Computed values

DFT-r2SCAN gives Sr2MnPt4Sb3 (space group #115) an average Bader charge of Sr of 1.44 e, an average Bader charge of Mn of 0.83 e, an average Bader charge of Pt of -1.15 e and an average Bader charge of Sb of 0.30 e.

DFT-r2SCAN predicts that YPd2In3 (space group #71) has an Y 4d electron count per atom (filled states) of 1.9, an yttrium 4d band centre (filled states only, Fermi level at zero) of -2.33 eV, a Pd 4d electron count per atom (filled states) of 9.3, a palladium 4d band centre (filled states only, Fermi level at zero) of -3.21 eV, an In 5s electron count per atom (filled states) of 1.1 and an indium 5s band centre (filled states only, Fermi level at zero) of -5.65 eV.

r2SCAN+rVV10 predicts that LaScTe2 (space group #160) has a shear modulus of 34.0 GPa, a Young's modulus (Y) of 86.4 GPa, a ν of 0.27, a calculated density of 6.22 g/cm³, a bulk modulus (K) of 62.6 GPa and a universal anisotropic index of 1.0.

DFT-r2SCAN gives NbPdGa (space group #194) a nearest-neighbour Pd–Ga distance of 2.56 angstrom and a shortest Nb–Nb bond length of 2.75 angstrom.

DFT-r2SCAN gives K2LiMnP2 (space group #72) a plasma energy of 1.51 eV, a root mean square (RMS) electron velocity on the Fermi surface of 2.76 ×10⁵ m/s, a bulk resistivity × electron mean free path of 65.4 ×10⁻¹⁶ Ω m², a lowest plasma frequency ωp of 0.60 eV, a maximum plasma energy ħω_p of 2.15 eV and a ρλ product along the best axis of 33.1 ×10⁻¹⁶ Ω m².

DFT-r2SCAN gives Ca3Cu2Al9 (space group #71) a wavelength of the dip in R(λ) of 750 nm and a reflectivity at the dip of 57 %.

DFT-r2SCAN gives Ba(OH)Cl (space group Pnma) a band gap Eg neglecting spin-orbit coupling (r2SCAN) of 5.65 eV.

r2SCAN+rVV10 shifted to the HSE06 gap gives C10H9Cl2N3O5 (space group #2) a refractive index at 589 nm in a direction 11° from the a axis of 1.59, a 589 nm refractive index along an indicatrix axis inclined at 18° to b of 2.01 and a refractive index at 589 nm at 39° to the c axis of 2.44.

DFT-r2SCAN gives Cd4Al6MoO16 (space group #217) a bandgap pressure coefficient αP of 38.0 meV/GPa, a calculated volume deformation potential of the band gap aV of -3.52 eV, a calculated volume deformation potential of the minimum direct band gap of -3.56 eV and a bulk modulus (K) of 92.7 GPa.

r2SCAN+U predicts that KCu2Mg2V3O12 (space group #15) has a nearest-neighbour V–O distance of 1.67 angstrom, a nearest-neighbour Cu–O distance of 1.92 angstrom, a nearest-neighbour Mg–O distance of 2.03 angstrom and a nearest-neighbour K–O distance of 2.63 angstrom.

r2SCAN+rVV10 shifted to the HSE06 gap predicts that Li(NH3)2NH2 (space group #20) has a na(589 nm) of 1.58, a refractive index n along [010] at λ = 589 nm of 1.62 and a RI at 589 nm (along c) of 1.56.

In the lab, FeF3 (D0_12, R-3c) shows a density of 3.52 g/cm³. r2SCAN+U+rVV10 gives FeF3 (space group #12) an E_hull of 120 meV/atom and a calculated density of 3.55 g/cm³.

DFT-r2SCAN predicts that Sr2PdAg2 (space group #12) has an average Bader charge of Sr of 1.35 e, an average Bader charge of Pd of -1.01 e and an average Bader charge of Ag of -0.84 e.

r2SCAN+rVV10 gives Fr2K5O2Cl3 (space group #139) an in-plane electron effective mass m*ab of 0.40 m0 and an electron m* (∥ c) of 0.49 m0.

DFT-r2SCAN gives TiWP (space group #189) a titanium 3d density of states at the Fermi energy per eV per titanium atom of 0.34, a tungsten 5d density of states at the Fermi energy per eV per tungsten atom of 0.51 and a phosphorus 3p density of states at the Fermi energy per eV per phosphorus atom of 0.066.

DFT-r2SCAN gives the 99Ru Mössbauer spectrum of CaY3Ru2 (space group P4/mmm) a ruthenium isomer shift referenced to metallic ruthenium of -0.11 mm/s, a Ru Mössbauer quadrupole coupling constant e²qQ of 0.21 mm/s, a Ru-site Vzz of 2.66 ×10²¹ V/m² and a Ru quadrupolar asymmetry parameter ηQ of 0.00.

DFT-r2SCAN predicts that Ta2FeCoRh2Zn2 (space group #115) has a Ta-site Vzz of 1.79 ×10²¹ V/m², a Ta quadrupolar asymmetry parameter ηQ of 0.82, an unsigned quadrupole coupling constant (QCC) of Ta of 137 MHz, a frequency of the uppermost Ta NQR line of 27.2 MHz, a Fe-site Vzz of -1.39 ×10²¹ V/m² and a Fe quadrupolar asymmetry parameter ηQ of 0.00.

r2SCAN+U predicts that Zn2CoWO6 (space group R3) has a density-of-states mass of conduction electrons of 5.0 m0, a conduction-band effective DOS at 300 K of 2.8e+20 cm^-3, an energy of the next same-spin conduction band above the lowest conduction band of 0.08 eV, a hole mass of 3.8 m0, a hole DOS mass mdh of 7.0 m0 and an effective density of states at the valence band edge at 300 K of 4.6e+20 cm^-3.

r2SCAN+rVV10 gives Y4CBi2 (space group #139) an ε1 at 633 nm of 5.8 and an absorptive part ε2 of the complex permittivity for 633 nm light of 5.5.

DFT-HSE06 gives KTiHF6 (space group #1) a calculated minimum direct band gap of 7.15 eV and a calculated Eg (with SOC) of 7.14 eV.

DFT-r2SCAN gives TiCrAs2 (space group P-3m1) a calculated bandgap energy of 0.00 eV.

DFT-r2SCAN gives SrPdGa3 (space group #107) a mean atomic volume of 20.4 Å³/atom.

r2SCAN+rVV10 predicts that KPtH2Cl8 (space group P-1) has a CBM effective mass of 20.00 m0.

DFT-r2SCAN gives LiBaCuF6 (space group P312) a F-site Vzz of 11.9 ×10²¹ V/m² and a F quadrupolar asymmetry parameter ηQ of 0.10.